Computed values

amorphous InGaZnO4 of low density (5.24 g/cm³), In atom (bonded to 5 O; 3.91 Å from the defect) at interstitial H (charge -1; as H on metal; nearest metals Zn at 1.8 Å, In at 1.9 Å, In at 2.8 Å, Ga at 2.8 Å and In at 3.1 Å) / r2SCAN (remark: such values missed their lab check, which had only other elements; a learned potential made the glass; usually not the lowest form at this charge) / quadrupole coupling C_Q of ¹¹⁵In: 259 MHz / field-gradient asymmetry η: 0.28
amorphous In-Ga-O with In:Ga = 2:1, In atom (bonded to 5 O at 2.08 to 2.29 Å), no defects, quench #1 / r2SCAN (remark: such values missed their lab check, which had only other elements; a learned potential made the glass) / quadrupole coupling C_Q of ¹¹⁵In: -196 MHz / field-gradient asymmetry η: 0.75